Computed values

monoclinic SrGa4O7 (strontium gallium oxide) (C2/c, monoclinic) by HSE06 → calculated E_g 4.4 eV